Calculated properties

compound; space group; case; method; remark; result
ZnInGaO4; R3m; Sr-on-Ga substitution; DD-RSH-CAM; -; "nearest-neighbor Sr-O distance (charge state +1) 2.16 Å; Sr displacement from the ideal lattice site, charge state +1 0.65 Å; nearest-neighbor Sr-O distance (charge state 0) 2.23 Å; Sr displacement from the ideal lattice site, charge state 0 0.02 Å; nearest-neighbor Sr-O distance (charge state -1) 2.24 Å; Sr displacement from the ideal lattice site, charge state -1 0.04 Å"
Zn at the (10-12)[1-210] symmetric tilt grain boundary in hcp Ru; -; boundary loaded with 1.46 solute atoms per nm²; RPBE; the same calculation in r2SCAN missed its lab check; minimum segregation energy over all sites, relative to the most stable bulk Ru site (negative if bound) -0.48 eV
a-SiO2 slab with 4.1 surface OH per nm²; -; "reaction C3H9Si* + H2 → C3H10Si + H* at a full inhibitor layer of hexamethyldisilazane (bound by SiMe3(NHSiMe3) + H* → SiC3H9* + SiC3H11N; 2.8 per nm²), at a gas pressure of 10 Pa, in a 1.45 nm² simulation cell"; transition-state theory on HSE06-D3(BJ)//r2SCAN+rVV10; "r2SCAN+rVV10 missed its lab check on layers' densities and losses; one patch of a glass that a learned potential made; the slab has a lower form"; "Arrhenius activation energy at 250 °C, relative to the adsorbed state 2.46 eV; log10(k/s⁻¹) from the adsorbed state at 250 °C -14.6; log kb (base 10, backward reaction, s⁻¹) at 250 °C -3.8; log10 of the first-order rate constant for desorption of the gaseous product in s⁻¹ at 250 °C 12.7; log10 of the reaction probability at 250 °C -26.2"
monoclinic HfO2; P21/c; Sn-on-Hf substitution, charge -1, spin 1/2, about C1 symmetry, nucleus: O with 2 Hf at 2.02 to 2.10 Å and 1 Sn at 2.09 Å, 2.09 Å from the atom with the most spin; PBEsol on HSE06 geometries; this charge is never the stable one; "isotropic ¹⁷O HFCC -67.2 MHz; b(¹⁷O) in A∥ = a + 2b -9.38 MHz; ¹⁷O NQCC -2.66 MHz; spin-up minus spin-down electron count in the atom's Voronoi cell 0.067 electrons"